DFT results

| formula | symmetry | system | theory | result |
|---|---|---|---|---|
| ordered Sr$_{0.5}$Ca$_{2.5}$Mg$_{2}$ | P4/mmm | - | mBEEF | near-Fermi-level density of states (DOS, window half-width ≈ 0.4 eV) 0.857 states/eV per atom |
| ordered Sn$_{0.5}$Ge$_{0.5}$ | P$\bar{6}$m2 | Si incorporated on the Ge sublattice (site 3 of 3), 16.7% Si doping | HSE06 | computed max. energy gap near E$_{F}$ 0.223 eV; computed gap between the highest occupied and lowest unoccupied levels 0.223 eV |
| Cd2Zn2SeTe3 | P3m1 | - | HSEsol | computed max. energy gap near E$_{F}$ 1.023 eV; computed gap between the highest occupied and lowest unoccupied levels 1.023 eV |
| CaPdAl$_{6}$ | P4/mmm | Cu incorporated on the Pd sublattice, 1 out of 4 | r²SCAN+SOC | near-Fermi-level density of states (DOS, window half-width ≈ 0.4 eV) 0.258 states/eV per atom |